{"formula": "epsilon-Ag3Sn", "sg": "Pmmn", "case": "+4.5% biaxial strain in the (010) plane", "xc": "DFT (PBEsol)", "remark": "doubtful", "energy relative to the unstrained cell [meV/atom]": 31.38}
{"formula": "IrMoO4", "sg": "Cmmm", "xc": "PBEsol+U", "remark": "not the ground state", "density of states at the Fermi level [states/eV per atom]": 0.234, "spin polarisation near the Fermi level [%]": 18.27, "largest spin moment on one atom [μB]": 1.578}
{"formula": "TiNbNi4Al2", "sg": "P4/mmm", "xc": "DFT (PBEsol)", "remark": "doubtful: it includes the strain energy of another functional's geometry", "formation energy [eV/atom]": -0.55}
{"formula": "BaCaTi2O6", "sg": "I-42m", "xc": "MACE-MPA-0 (machine-learned potential)", "volume [Å³/atom]": 12.4}
{"formula": "VO2(B)", "sg": "C2/m", "xc": "DFT (r2SCAN)", "density of states within about 0.4 eV of the Fermi level [states/eV per atom]": 0.350, "spin polarisation near the Fermi level [%]": 99.98, "largest spin moment on one atom [μB]": 0.952}
{"formula": "MgCdSnGeO6", "sg": "R3", "case": "ε_biax = +3% in the (0001) plane", "xc": "vdW-DF-cx", "volume [Å³/atom]": 11.8}
{"formula": "Al4P3As", "sg": "Amm2", "case": "(001) plane strained biaxially by +2%, remaining dimensions unchanged", "xc": "GFN1-xTB (tight binding)", "energy relative to the unstrained cell [meV/atom]": 7.702, "mean in-plane stress, positive in tension [GPa]": 2.656}
{"formula": "CdP2SnS6", "sg": "R-3", "case": "R-3 chemical order, 0% hetero-pairs", "xc": "rev-vdW-DF2", "density [g/cm³]": 3.504, "mean distance to the nearest neighbour [Å]": 2.212, "lattice constant a [Å]": 6.417, "lattice constant c [Å]": 38.71}